Computed values

formula & space group & system & method & result & experiment \\
\hline
FeNiO2 & No. 12 & under uniaxial strain of +0.5% in the [010] direction & DFT (PBEsol) & a 5.340 Å; cell length b 2.855 Å; cell parameter along the c axis 4.984 Å; ρ_calc 6.692 g cm⁻³; mean distance to the closest neighbouring atom 2.058 Å; shortest O–neighbor distance in the first coordination shell 2.050 Å & - \\
Sn2HfS6 & No. 164 & (0001) plane strained biaxially by -3% & r²SCAN+D3(BJ) & a 3.536 Å; cell parameter along the c axis 18.06 Å; ρ_calc 5.165 g cm⁻³; mean distance to the closest neighbouring atom 2.529 Å; shortest Hf–neighbor distance in the first coordination shell 2.516 Å; longest Hf–neighbour distance in the first coordination sphere 2.516 Å & - \\
Ga2AlBN4 & R3m & - & DFT (PBEsol) & a 3.022 Å; cell parameter along the c axis 29.66 Å; ρ_calc 4.953 g cm⁻³; mean distance to the closest neighbouring atom 1.776 Å & - \\
Ag2CdSn & No. 156 & - & DFT (PBE) & a 3.192 Å; cell parameter along the c axis 9.775 Å; ρ_calc 8.604 g cm⁻³; mean distance to the closest neighbouring atom 2.952 Å; shortest Sn–neighbor distance in the first coordination shell 3.081 Å; longest Sn–neighbour distance in the first coordination sphere 3.330 Å & - \\
Co2PtNi & No. 12 & (001) plane strained biaxially by +3.6% & DFT (PBEsol) & a 8.740 Å; cell length b 2.686 Å; cell parameter along the c axis 4.249 Å; ρ_calc 12.71 g cm⁻³; mean distance to the closest neighbouring atom 2.482 Å; shortest Co–neighbor distance in the first coordination shell 2.450 Å & - \\
epsilon-tantalum(III) nitride & No. 189 & under uniaxial strain of +0.8% in the [0001] direction & DFT (PBEsol) & a 5.175 Å; cell parameter along the c axis 2.920 Å; ρ_calc 14.34 g cm⁻³; mean distance to the closest neighbouring atom 2.078 Å; shortest Ta–neighbor distance in the first coordination shell 2.038 Å; longest Ta–neighbour distance in the first coordination sphere 2.160 Å & unstrained TaN (hexagonal, P-62m): density 14.1 g/cm³ (directly measured, not X-ray density); unstrained TaN (ε, hexagonal, P-62m): a = 5.191, c = 2.906 Å \\
ordered Hf0.5Zr0.25Ti0.25N & No. 8 & (010) plane strained biaxially by -3% & DFT (PBEsol) & a 10.10 Å; cell length b 3.216 Å; cell parameter along the c axis 5.298 Å; ρ_calc 10.83 g cm⁻³; mean distance to the closest neighbouring atom 2.135 Å; shortest Hf–neighbor distance in the first coordination shell 2.140 Å & - \\
CoNiGe2 & Pmc21 & -1% uniaxial strain along [010] & DFT-LDA & a 3.358 Å; cell length b 5.736 Å; cell parameter along the c axis 5.194 Å; ρ_calc 8.726 g cm⁻³; mean distance to the closest neighbouring atom 2.288 Å; shortest Co–neighbor distance in the first coordination shell 2.283 Å & - \\